Compound & Theory & Remark & Activation energy (Ea) relative to the adsorbed reactant state [eV] & Apparent activation barrier, referenced to the gas-phase reactant [eV] \\
\hline
the reaction AlF2I* → AlFI* + F* on Al-terminated Al3Ta(110) & rev-vdW-DF2 & this method missed its lab check; the top lies below the separated reactants or products & 0.75 & -1.77 \\